[MS2] tetragonal Cd2SeS (P-4m2), V(Se)× (site 2 of 2), 24-atom simulation cell: theoretical energy gap between occupied and unoccupied states = 1.139 eV
[WC] orthorhombic W2MoSi6 (C222): theoretical energy gap between occupied and unoccupied states = 0.000 eV
[PBE] Sn2PbSeTe2 (P3m1), neutral Pb-on-Sn antisite (next to 6 Te), 24-atom cell: theoretical energy gap between occupied and unoccupied states = 0.102 eV
[PBE+D3(BJ)] tetragonal In3P2As (I-4m2): theoretical energy gap between occupied and unoccupied states = 0.098 eV
[PBE] monoclinic SnGeTe2 (Pm), Te(Ge)× (site 1 of 2), 24-atom simulation cell: theoretical energy gap between occupied and unoccupied states = 0.000 eV
[r²SCAN] CoCO3 (R-3c), neutral O vacancy, 40-atom cell: theoretical energy gap between occupied and unoccupied states = 1.367 eV
[AM05] trigonal InGaN2 (P3m1): theoretical energy gap between occupied and unoccupied states = 0.181 eV
[GFN1-xTB (tight binding)] rhombohedral GeSi3 (R3m), Ga(Ge), on 1 of 7 sublattice sites: theoretical energy gap between occupied and unoccupied states = 0.000 eV
[PBE+D4] monoclinic In4GaP3As2 (Cm), P(As)× (site 2 of 2), 30-atom simulation cell: theoretical energy gap between occupied and unoccupied states = 0.075 eV
[r²SCAN+D3(BJ)] trigonal WMoS3Te (P3m1), In(W), on 1 of 4 sublattice sites: theoretical energy gap between occupied and unoccupied states = 0.000 eV
[PW91] trigonal Sn2Ge5Si (P3m1): theoretical energy gap between occupied and unoccupied states = 0.000 eV
[PBE+D4] cubic Cu2O (Pn-3m), F(O), on 1 of 8 sublattice sites: theoretical energy gap between occupied and unoccupied states = 0.000 eV
[PBEsol] orthorhombic Cs2PbO3 (Cmcm), N(O) (3-fold site), 16.7% N substitution: theoretical energy gap between occupied and unoccupied states = 0.000 eV
[PBEsol] SnCSi14 (P-42m): theoretical energy gap between occupied and unoccupied states = 0.033 eV
[rev-vdW-DF2] trigonal GeSb4Te7, P(Te) (site 3 of 4), on 1 of 21 sublattice sites: theoretical energy gap between occupied and unoccupied states = 0.000 eV
[r²SCANh] trigonal SiSn (P3m1), V(Si)× (site 2 of 3), 24-atom simulation cell (remark: doubtful: the step to a band edge, which was taken from another method's bands, may not hold here): theoretical energy gap between occupied and unoccupied states = 0.000 eV